DFT results

Mo2Co3Pt3 intermetallic (Pmmm) by DFT (PBEsol) -> N(E_F) 1.265 states/eV per atom, spin polarization near E_F 18.38 %, maximum local spin moment 0.624 Bohr magnetons
HfZr2CN2 (P3m1), at 2 GPa by DFT (PBE) -> N(E_F) 0.312 states/eV per atom
SrCuNiAs2 (strontium copper nickel arsenide) (I-4m2) by DFT (PBE) -> N(E_F) 0.377 states/eV per atom
CHfSeZr (R3m), +2.4% biaxial strain in the (0001) plane by DFT (PBE) (remark: doubtful: the smearing may have much effect on the result) -> N(E_F) 0.221 states/eV per atom